Calculated properties

We ran r²SCAN on an O atom (bonded to 1 In and 3 Zn; 3.04 Å from the defect) at interstitial H (charge -1; as a hydroxyl; nearest metals Zn at 2.4 Å, Zn at 2.5 Å, Zn at 2.5 Å, Ga at 2.7 Å and In at 2.8 Å) in amorphous oxide with a metal composition of In:Ga:Zn = 5:1:6 (remark: not checked against measurements; a learned potential made the glass; it may ionize in a larger cell; metals trap two of the electrons, and in HSE06 such forms are almost never as stable as charge +1; includes a lasting rearrangement of the glass; without the cell's charged background, about 0.2 eV higher per unit of positive charge; with the core hole its sign may differ) and found that its initial-state O 1s binding-energy shift (relative to its element's mean in the defect-free film) is -0.04 eV and its initial-state O 1s binding-energy shift (relative to the same atom without the defect) is -0.47 eV.
When the band of the Si-O stretch of OH bonded to Si (mixed with the bend of OH bonded to Si; motion of the slab's own bonds; 4 modes per cell) at the reacting site before the step O-H* + Ru(EtCp)(dmpd) → O-Ru(EtCp)* + Hdmpd (dmpd = 2,4-dimethylpentadienyl) on hydroxylated α-cristobalite SiO₂(101) (single silanols, 4.9 OH/nm²) (1.6 nm² cell) is calculated with PBEsol (remark: not checked against measurements), the infrared intensity (per cell, field normal to the surface) is 300 km/mol.